First-principles data

1. OH-terminated amorphous SiO2 (4.1 OH nm⁻²), band of the antisymmetric Si-Cl stretch of Cl bonded to Si (3 modes per cell) at the reacting site after the step O-H* + Si2Cl6 → O-Si(SiCl3)Cl2* + HCl (SiCl3 = trichlorosilyl), 1.5 nm² cell: PBEsol (remark: one small patch, and a learned potential made the glass; the product may have lower forms) mean length of the stretching bonds 2.042 Å
2. hydroxylated m-HfO2(001) (7.6 μ-OH per nm²), band of the O-H stretch of weakly hydrogen-bonded OH bonded to two Hf (2 modes per cell) at the reacting site after the step O-H* + HfCl4 → O-HfCl3* + HCl, 1.1 nm² cell: rev-vdW-DF2 (remark: the product may have lower forms) mean length of the stretching bonds 0.975 Å
3. β-Si3N4(0001) (NH2: 6.0 nm⁻², NH: 6.0 nm⁻²), band of the symmetric N-H stretch of weakly hydrogen-bonded NH2 bonded to Si (2 modes per cell) at the reacting site after the step Mo(CO)6 → Mo(CO)5* + CO, 1.5 nm² cell: r2SCAN+rVV10 (remark: the product may have lower forms) mean length of the stretching bonds 1.010 Å, Cartesian force constant between the bond's two atoms (along the bond) 42.3 eV/Å², hydrogen-bond length from H to N or O 2.30 Å
4. Si(110) covered with hydrogen except at the reacting site, band of the Si-H stretch of SiH bonded to Ge and two Si (one mode per cell) at the reacting site before the step Cl* + H* → HCl(g) (at two bonded surface atoms (Si-Cl and Ge-H)), 1.3 nm² cell: rev-vdW-DF2 mean length of the stretching bonds 1.506 Å
5. hydroxylated alpha-Al2O3 (0001) carrying 15.3 × 10¹⁴ bridging OH/cm², band of the antisymmetric Mo-F stretch of F bonded to Mo (mixed with the bend of OH bonded to two Al; the higher in wavenumber of 2 such; one mode per cell) at the reacting site after the step O-H* + MoF6 → O-MoF5* + HF, 1.4 nm² cell: rev-vdW-DF2 (remark: the product may have lower forms) mean length of the stretching bonds 1.891 Å
6. H/Ge(100)-(2×1) at 1 ML coverage (one H on each dimerized Ge), band of the Ge-Si stretch of Si bonded to three C and Ge (mixed with the motion of the slab's own bonds; one mode per cell) at the reacting site after the step Ge-H* + SiMe3(NMe2) → Ge-SiMe3* + HNMe2, 1.3 nm² cell: PBEsol (remark: the product may have lower forms) mean length of the stretching bonds 2.410 Å